DFT results

crystal & system & functional & remark & result \\
\hline
short-circuited W(110)/HfO$_2$(001)/W(110) capacitor with a polar Pca2_1 film & 8 cation planes thick, bcc W strained to fit the film, abrupt single-domain model, polarization counted from cubic fluorite, with 1/2 O removed for each outermost cation at its top interface, polarized away from the top interface, planes counted from the interface that the polarization points away from & r²SCAN+rVV10 & not checked against measurements & out-of-plane polar displacement of cations relative to anions in cation layer 2 0.29 angstrom; out-of-plane polar displacement of cations relative to anions in cation layer 3 0.30 angstrom; out-of-plane polar displacement of cations relative to anions in cation layer 4 0.31 angstrom; out-of-plane polar displacement of cations relative to anions in cation layer 5 0.31 angstrom; out-of-plane polar displacement of cations relative to anions in cation layer 6 0.31 angstrom; out-of-plane polar displacement of cations relative to anions in cation layer 7 0.31 angstrom \\
decomposition of adsorbed CHNH to adsorbed CH and adsorbed NH on Al/Ru-terminated RuAl(110) & - & harmonic transition-state theory on optB88-vdW//rev-vdW-DF2 & the same calculation in rev-vdW-DF2 missed its lab check on barriers & log₁₀ of the forward rate constant k$_f$ (s⁻¹) at 200 °C 5.0; log₁₀ of the forward rate constant k$_f$ (s⁻¹) at 300 °C 6.5; log₁₀ of the forward rate constant k$_f$ (s⁻¹) at 400 °C 7.5; log10 of the reverse rate constant in s⁻¹ at 300 °C, per site at unit coverages 0.8 \\